Computed values

crystal  symmetry  system  theory  remark  result
Al-for-Si substitution at the (101) twin interface in MnP-type NiSi  -  1 solute atom per 1.01 nm²  GGA-PBEsol  not checked against measurements  minimum segregation energy over all sites, relative to a substitutional site in bulk NiSi (negative if bound) -0.14 eV
aqueous-phase scission of the aluminum–antimony bond in Al(OH)2(H2O)-SbH2 (a molecular model for AlSb) by HCl  -  3 additional explicit water molecules, 1 M preassociated etchant, direct pathway without an adduct, not the lowest pathway found  LC-ωPBE-D3(BJ)/SMD//B3LYP-D4  this method missed its lab check; the metal has fewer neighbors than in many solids, so may react far more easily than its film; the metal may hold too few waters; ωB97M-V's barriers on metals are below measured ones  Gibbs energy of activation at 25 °C taken as the largest increase from the reactants or any preceding minimum 54.3 kJ/mol
zinc-blende boron phosphide  #216  arsenic in an interstitial position (As_i), q = -1  r2SCAN meta-GGA  -  distance between As and its 2nd closest neighboring P atom 2.53 Å; k_stretch(As–P) for the 2nd closest P atom to As 4.3 eV/Å²; separation between arsenic and its 3rd closest neighbouring phosphorus atom 2.57 Å; As–P bond-stretching force constant k (3rd closest P atom) 4.3 eV/Å²
BF3 on dehydrated amorphous SiO2 with strained, exposed Si and 1.4 free OH/nm²  -  not dissociated, surface concentration 0.69E14 cm-2  rev-vdW-DF2//r2SCAN+rVV10  the same calculation in r2SCAN+rVV10 missed its lab check; one small patch, and a learned potential made the glass; the surface is metastable, as it has a lower form; at best metastable, as a reacted form is lower in r2SCAN+rVV10  E_ads (negative for stable adsorption) -0.59 eV
β-silicon nitride  -  zinc substitutional on silicon (Zn_Si), charge 0, spin 1, about Cs symmetry, nucleus: N with 2 Si at 1.66 to 1.67 Å and 1 Zn at 1.89 Å, 3.17 Å from the atom with the most spin, mean of 2 alike  HSE06 hybrid DFT  -  local p-channel spin population (PAW-sphere projection) 0.033 electrons
hexagonal Laves phase Be2Re  -  -  r2SCAN + spin-orbit coupling + Boltzmann transport  the same calculation in r2SCAN missed its lab check  electrical resistivity due to phonon scattering at 673 K, current along a 48.1 μΩ·cm; ρ_ph along the c axis at 673 K 33.8 μΩ·cm; direction-averaged phonon-limited resistivity at 673 K 42.2 μΩ·cm
polar orthorhombic (Pca21) HfO2  -  clamped to the polar phase's (001) plane at +2% biaxial strain, in its own lowest orientation  r2SCAN+rVV10  -  average QTAIM atomic charge of Hf 2.73 e; average QTAIM atomic charge of O -1.37 e
rock-salt MgO  -  stress-free, space group Fm-3m, pseudocubic axes a ≤ b ≤ c  GGA-PBEsol  the same calculation in PBEsol on the r2SCAN+rVV10 structure missed its lab check  optical dielectric constant along the a axis 3.17; high-frequency dielectric constant along b 3.17; optical dielectric constant along the c axis 3.17
Mg-doped anatase TiO2 with 1 Mg on the Ti sublattice and 2 H at interstitial sites per 8 f.u.  -  most stable arrangement identified, P1 cell fully relaxed at 0 GPa, ideal anatase axis convention with a ≤ b  r2SCAN+rVV10  this method missed its lab check  soft-mode frequency along the a axis 113 cm⁻¹; b-axis soft-mode frequency 110 cm⁻¹; wavenumber of the soft transverse optical phonon polarised along c 248 cm⁻¹; fractional soft-mode contribution to ε_ion along a 0.25; fractional soft-mode contribution to ε_ion along b 0.27; ratio of the soft-mode dielectric strength to the ionic permittivity along c 0.14
nitrogen substituted on the oxygen site at the 180° domain wall on (010) in ferroelectric Pca2_1 ZrO2  -  tetragonal order reversed and polar layers in registry across the DW (local Pbca structure), defect charge -1, site (0.25, 0.75, 0.25) of the nonpolar reference cell, O site coordination 3, 1 defect/54 Å² of DW, DW propagation by O displacement across the cation plane  HSE06 on r2SCAN+rVV10 geometries  not checked against measurements  E_b of the pristine domain wall (same wall area) 0.768 eV
polar orthorhombic (Pca21) HfO2 with Ti on 12.5% of the cation sites  -  zero external stress, one Hf28Ti4O64 SQS supercell, one domain, index 1 for the long axis and 3 for the polar axis, pointing along P relative to fluorite  r2SCAN meta-GGA  not checked against measurements  d31 piezoelectric coefficient -14.7 pm/V; d32 piezoelectric coefficient -2.3 pm/V; d15 piezoelectric coefficient -8.6 pm/V; d24 piezoelectric coefficient 6.0 pm/V
two-atom system of uncharged Mn and Fe in free space  -  lowest state found, referenced to the free atoms  scalar-relativistic LDA  not checked against measurements  interaction energy ΔE_int at 0.5 Å 1081.7 eV; interaction energy ΔE_int at 0.6 Å 542.8 eV; interaction energy ΔE_int at 0.7 Å 289.5 eV; interaction energy ΔE_int at 0.8 Å 162.0 eV; interaction energy ΔE_int at 0.9 Å 91.45 eV; interaction energy ΔE_int at 1 Å 50.26 eV